Calculated properties

When Mg₃Hg₂ZnTe₆ (space group P3m1, trigonal) is calculated with HSE06 hybrid DFT, the computed Eg^dir is 1.002 eV.
When VWGe₂Si₂ (space group P4mm, tetragonal) is calculated with PET-OMAD-S (machine-learned potential), the E_form is -0.30 eV/atom.
When TiPt₂Se₄Te₂ (space group P3̄m1, trigonal) (-1% uniaxial strain along [11-20]) is calculated with rVV10, the electronic density of states near the Fermi level (within about 0.2 eV) is 0.406 states/eV per atom, the electron spin polarization in an energy window around EF is 47.46 %, the largest local magnetic moment (spin contribution) is 0.291 μB, the strain energy Es is 0.657 meV/atom and the stress along the uniaxial loading direction (positive for tension) is -0.903 GPa.
When ZnCd3Te4 (space group P-43m) is calculated with DFT-LDA, the excess enthalpy over a mechanical mixture of F4̄3m CdTe and F4̄3m ZnTe is 6.361 meV/atom.